{"formula": "monoclinic O6Sr2VW", "sg": "No. 12", "xc": "r2SCAN+U", "formation enthalpy [eV atom⁻¹]": -2.85}
{"formula": "scheelite-type silver(I) perrhenate", "case": "at T = 300 K", "xc": "r2SCAN", "κ_lat [W/m-K]": 0.86, "phonon thermal conductivity of the isotopically pure crystal [W/m-K]": 0.87, "lattice thermal conductivity at a grain size of 100 nm [W/m-K]": 0.82, "phonon thermal diffusivity [mm²/s]": 0.38, "CV per unit volume [MJ/(m³ K)]": 2.29, "heat-capacity-weighted anharmonic linewidth-to-frequency ratio in percent": 6.5}